DFT results

Crystal; Case; Functional; Remark; Log10 of the reaction probability per collision from the gas (300 °C, if the layer doesn't block it)
MoOCl4* → MoOCl3* + Cl* on Mo(321) precovered with 7.2 CO/nm²; lateral cell area: 1.11 nm²; harmonic transition-state theory on RPBE//rev-vdW-DF2; "the layer rearranges into a higher form than its reference, and a lower one may exist; any barrier to entering the layer is left out; may be too fast, as any rise to the separated fragments isn't counted"; 0.0
reaction Ru(cymene)(tmm)* → Ru(CH2C(CH)CH2)(cymene)* + H* on Ru(0001) precovered with 5.0 O per nm²; 1.59 nm² cell, cymene: p-cymene, tmm: trimethylenemethane; harmonic transition-state theory on RPBE//rev-vdW-DF2; "the barrier may be too low, as DFT didn't follow the whole path; any barrier to entering the layer is left out; may be too fast, as any rise to the separated fragments isn't counted"; -22.1